* I-42d CuGaSe2(101) on P-3m1 Ho2O2Se(0001), fit 2: r2SCAN+rVV10 with HSE06 band edges (remark: 4f levels left out) hole barrier from CuGaSe2 into Ho2O2Se 0.126 eV, electron barrier from Ho2O2Se into CuGaSe2 -1.47 eV
* Ta5Si3(101)/CuInTe2(110) junction, coincidence cell 2: r2SCAN+rVV10 (remark: this method failed a lab check: work of separation) work of separation per unit area 2.05 J m⁻²
* Al(100)/Ba2SnO4(001) junction, coincidence cell 2: r2SCAN+rVV10 (remark: this method failed a lab check: work of separation) work of separation per unit area 0.791 J m⁻²
* Ir(111)/SrMg2Sb2(0001) junction: r2SCAN+rVV10 shortest interatomic distance across the interface 2.66 angstrom, potential step due to the interface dipole 2.57 eV
* TaSi3 on amorphous HfO2: r2SCAN with HSE06 band edges (remark: a learned potential made the glass; doubtful) hole barrier height 3.88 eV
* bilayer with phosphorene on top of PtTe2: HSE06 with r2SCAN's spin-orbit shift computed bandgap of PtTe2 0.646 eV, computed bandgap of phosphorene 1.55 eV
* monolayer MoS2 on V(110): r2SCAN+rVV10 with HSE06 band edges (remark: the sheet didn't stay whole; this method failed a lab check: a barrier's change between two contacts, against spectra) electron barrier height 0.902 eV, hole barrier height 1.18 eV
* TiMo5 in C2/m, monoclinic: r²SCAN G-modulus 102 GPa, Young's modulus of elasticity 270 GPa
* Ba2ZrS4(001) deposited on AlInAs2(100) [zincblende (110)], coincidence cell 2: r2SCAN+rVV10 with HSE06 band edges hole barrier from Ba2ZrS4 into AlInAs2 -1.18 eV, electron barrier from AlInAs2 into Ba2ZrS4 -1.21 eV
* Pnma SrZrO3(001) on F-43m TiCoSb(110): r2SCAN+rVV10 with HSE06 band edges hole barrier from SrZrO3 into TiCoSb -3.52 eV, electron barrier from TiCoSb into SrZrO3 0.388 eV
* TiN(100)/KI(100) junction: r2SCAN+rVV10 shortest interatomic distance across the interface 3.25 angstrom, potential step due to the interface dipole 0.359 eV
* Cd(10-10)/ML MoSSe (Se side down) contact: r2SCAN+rVV10 with HSE06 band edges (remark: this method failed a lab check: a barrier's change between two contacts, against spectra) electron barrier height 0.674 eV, hole barrier height 1.27 eV
* AlInAs2(100) [zincblende (110)] deposited on As2Te3(201): r2SCAN+rVV10 with HSE06 band edges hole barrier from AlInAs2 into As2Te3 -0.373 eV, electron barrier from As2Te3 into AlInAs2 0.360 eV
* Ta3B2(110)/NdGaO3(100) Schottky contact: r2SCAN+rVV10 with HSE06 band edges (remark: this method failed a lab check: a barrier's change between two metals on one substrate; 4f levels left out) electron barrier height 2.02 eV, hole barrier height 3.66 eV
* β-gallia-structured Ga2O3(100) with a Ni(111) overlayer: r2SCAN+rVV10 (remark: this method failed a lab check: a work of adhesion's change between two substrates) interface separation energy 1.20 J m⁻², work of adhesion W_ad (at most 2γ_metal) 1.20 J m⁻², equilibrium wetting angle θ_eq 121 degrees
* Pt(111)/Li(111) junction: r2SCAN+rVV10 work of separation per unit area 3.67 J m⁻², shortest interatomic distance across the interface 2.52 angstrom, ΔΦ (Pt relative to Li) 2.88 eV
* ZnTe(100)/CaHCl(001) junction: r2SCAN+rVV10 work of separation per unit area 0.189 J m⁻², shortest interatomic distance across the interface 3.03 angstrom, potential step due to the interface dipole 0.483 eV
* corundum-structured Ga2O3(0001) with a Pt(111) overlayer: r2SCAN+rVV10 with HSE06 band edges electron barrier height 2.70 eV; vs lab value: Pt on Ga2O3 (β): Schottky barrier for electrons 1.13 eV (single crystal, blade-shaped sidewall after metal-assisted chemical etching, oxygen-deficient surface (O/Ga 1.08))
* tetragonal YSi2(001)/Cu2ZnGeTe4(001) junction: r2SCAN+rVV10 shortest interatomic distance across the interface 2.35 angstrom, potential step due to the interface dipole -0.626 eV
* Nb(100)/KO(010) junction, coincidence cell 4: r2SCAN+rVV10 shortest interatomic distance across the interface 1.86 angstrom, potential step due to the interface dipole 2.33 eV
* LaRhO3(100)/SrTiO3(110) junction: r2SCAN+rVV10 work of separation per unit area 3.28 J m⁻², shortest interatomic distance across the interface 1.93 angstrom, potential step due to the interface dipole 0.263 eV
* Ca3GeO(100) deposited on AgAlTe2(101): r2SCAN+rVV10 with HSE06 band edges hole barrier from Ca3GeO into AgAlTe2 1.47 eV, electron barrier from AgAlTe2 into Ca3GeO 0.115 eV
* film of Rh on Ge(111): r²SCAN interface energy E_int -1.71 J m⁻²
* R-3m LiPb(10-11) on P2/c GdTaO4(11-1): r2SCAN+rVV10 (remark: this method failed a lab check: work of separation) work of separation per unit area 0.961 J m⁻²